DFT results

Within r2SCAN+rVV10, CsRb3O2 [Pn-3m] is found to have an average Bader charge of Cs of 0.70 e, an average Bader charge of Rb of 0.76 e and an average Bader charge of O of -1.49 e.

Within r²SCAN, monoclinic Mg2Sr3Zn4 [C2/m, #12] is found to have an average Bader charge of Sr of 1.29 e, an average Bader charge of Mg of 0.97 e and an average Bader charge of Zn of -1.45 e.

monoclinic AlO12Pu3Rb2 [C2/m, #12] was studied in r2SCAN+U, where its average Bader charge of Rb equals 0.92 e, its average Bader charge of Al equals 2.60 e, its average Bader charge of Pu equals 2.76 e and its average Bader charge of O equals -1.06 e.

Within r²SCAN, tetragonal ordered TiFeCoIn0.5Al0.5 [P-4m2, #115] is found to have an average Bader charge of Ti of 1.28 e, an average Bader charge of Fe of -0.84 e, an average Bader charge of Co of -1.10 e, an average Bader charge of In of -0.15 e and an average Bader charge of Al of 1.47 e.